{"formula": "C3Mo2SiZr2", "sg": "P6_3mc", "case": "uniaxial strain ε = -1% along [0001]", "xc": "r2SCAN", "electronic density of states near the Fermi level (within about 0.4 eV) [states/eV per atom]": 0.354, "energy difference ΔE with respect to the unstrained lattice [meV per atom]": 1.205, "uniaxial stress (tension positive) [GPa]": -2.799}
{"formula": "Fe6Co5Ni", "sg": "Pmmm", "case": "+1.6% uniaxial strain along [010]", "xc": "r2SCAN", "electronic density of states near the Fermi level (within about 0.4 eV) [states/eV per atom]": 0.548, "spin polarization P close to the Fermi level [%]": -52.40, "maximum local spin moment [μ_B]": 3.102}
{"formula": "CNNb2", "sg": "P3m1", "xc": "WC", "electronic density of states near the Fermi level (within about 0.4 eV) [states/eV per atom]": 0.394}
{"formula": "PdSe", "sg": "P42/m", "xc": "SCAN", "electronic density of states near the Fermi level (within about 0.4 eV) [states/eV per atom]": 0.139}
{"formula": "NbV2WSi8", "sg": "Pmmm", "xc": "AM05", "electronic density of states near the Fermi level (within about 0.4 eV) [states/eV per atom]": 0.343}
{"formula": "CNb4P3", "sg": "P3m1", "xc": "LDA", "electronic density of states near the Fermi level (within about 0.4 eV) [states/eV per atom]": 0.451}
{"formula": "Sn5Pb7Si4", "sg": "P3m1", "xc": "LDA", "electronic density of states near the Fermi level (within about 0.4 eV) [states/eV per atom]": 0.194}
{"formula": "Mo2SeTa2Te7", "sg": "Pm", "case": "biaxial ε∥ = +0.75%, (001) plane", "xc": "LDA", "electronic density of states near the Fermi level (within about 0.4 eV) [states/eV per atom]": 0.475}
{"formula": "As2GaIn3N2", "sg": "P-4m2", "case": "biaxial ε∥ = -1%, (100) plane", "xc": "PBEsol", "electronic density of states near the Fermi level (within about 0.4 eV) [states/eV per atom]": 0.167, "energy difference ΔE with respect to the unstrained lattice [meV per atom]": 0.689, "average in-plane stress (tensile positive) [GPa]": -0.950}
{"formula": "Al6Cu3IrRu4", "sg": "Amm2", "case": "biaxial ε∥ = +1.5%, (001) plane", "xc": "PBEsol", "electronic density of states near the Fermi level (within about 0.4 eV) [states/eV per atom]": 0.517, "energy difference ΔE with respect to the unstrained lattice [meV per atom]": 6.527, "average in-plane stress (tensile positive) [GPa]": 5.174}
{"formula": "N3Nb2Ti", "sg": "P4/mmm", "case": "applied [110]–[001] shear of +3.38%", "xc": "LDA", "electronic density of states near the Fermi level (within about 0.4 eV) [states/eV per atom]": 0.463}
{"formula": "Te", "sg": "Cmmm", "xc": "PBE+D3(BJ)", "electronic density of states near the Fermi level (within about 0.4 eV) [states/eV per atom]": 0.556, "relative energy E_rel (reference: P3221 structure) [meV per atom]": 18.83}
{"formula": "Hf7Si8Zr", "sg": "Pmmm", "case": "under 4 GPa", "xc": "r2SCAN", "electronic density of states near the Fermi level (within about 0.4 eV) [states/eV per atom]": 0.455}
{"formula": "Cu3GeO4", "sg": "C2/m", "xc": "rev-vdW-DF2", "electronic density of states near the Fermi level (within about 0.4 eV) [states/eV per atom]": 0.403}
{"formula": "B1 InSb", "xc": "WC", "electronic density of states near the Fermi level (within about 0.4 eV) [states/eV per atom]": 0.606}
{"formula": "Mo3S6Se2Ta", "sg": "Pm", "case": "biaxial ε∥ = +2%, (001) plane", "xc": "PBE+D3(BJ)", "remark": "doubtful", "electronic density of states near the Fermi level (within about 0.4 eV) [states/eV per atom]": 0.243}
{"formula": "MoO9Re2", "sg": "P4/mmm", "xc": "SCAN", "electronic density of states near the Fermi level (within about 0.4 eV) [states/eV per atom]": 0.165}
{"formula": "Fe3N4", "sg": "Fd-3m", "xc": "PBE", "electronic density of states near the Fermi level (within about 0.4 eV) [states/eV per atom]": 0.663, "spin polarization P close to the Fermi level [%]": -24.47, "maximum local spin moment [μ_B]": 1.314}
{"formula": "Pt4S3Se3Te2", "sg": "Pm", "xc": "PBE", "electronic density of states near the Fermi level (within about 0.4 eV) [states/eV per atom]": 0.232}
{"formula": "Ta2Nb2VMoN6", "sg": "P-6", "case": "+2% uniaxial strain along [0001]", "xc": "PBEsol", "electronic density of states near the Fermi level (within about 0.4 eV) [states/eV per atom]": 0.357, "energy difference ΔE with respect to the unstrained lattice [meV per atom]": 7.003, "uniaxial stress (tension positive) [GPa]": 10.44}
{"formula": "PbSnCl6", "sg": "Pmma", "xc": "rVV10", "remark": "doubtful", "electronic density of states near the Fermi level (within about 0.4 eV) [states/eV per atom]": 0.604}
{"formula": "F5Hg5LiO3", "sg": "R3m", "xc": "PBEsol", "remark": "doubtful", "electronic density of states near the Fermi level (within about 0.4 eV) [states/eV per atom]": 0.103}
{"formula": "Ge8Si5Ta3", "sg": "Pmm2", "xc": "r2SCAN", "electronic density of states near the Fermi level (within about 0.4 eV) [states/eV per atom]": 0.491}
{"formula": "HfO8Ti2V", "sg": "Cmmm", "case": "+1.6% equibiaxial strain in (010), other strain components zero", "xc": "PBE", "remark": "doubtful: the average over energy may be far from the value at the Fermi level itself, and can even change the other way", "electronic density of states near the Fermi level (within about 0.4 eV) [states/eV per atom]": 0.269, "spin polarization P close to the Fermi level [%]": 95.14}